Simulation summary

rev-vdW-DF2 run on O2 on the bare tungsten (110) surface, coverage 0.88 per nm², intact (remark: at best metastable, as a reacted form is lower in r2SCAN+rVV10) finished: shortest O-W bond length between adsorbate and surface = 1.83 Å
vdW-DF2 run on atomic O adsorbed on bare WC(0001), ending in W, coverage 1.14 per nm² finished: shortest O-W bond length between adsorbate and surface = 2.10 Å
r2SCAN+rVV10 run on atomic O adsorbed on a free monolayer of WSe2, coverage 0.66 per nm² finished: shortest O-W bond length between adsorbate and surface = 1.99 Å
vdW-DF2 run on atomic O adsorbed on bare tetragonal W2N(001), of the β-Mo2N type, coverage 0.68 per nm² (remark: the surface is metastable, as it has a lower form) finished: shortest O-W bond length between adsorbate and surface = 1.74 Å